DFT results

1. gaseous Au(PF3)⁺, singlet, cation of: (trifluorophosphine)gold: ωB97X-D3(BJ) interatomic distance d(Au-P) 2.220 angstrom
2. gas-phase dissociative ionization e⁻ + EtNH2 → NHEt⁺ (rearranged) + H + 2 e⁻, parent molecule: ethylamine: PBE0-D3(BJ)//ωB97X-D3(BJ) reaction threshold energy from thermochemistry at 0 K 9.43 eV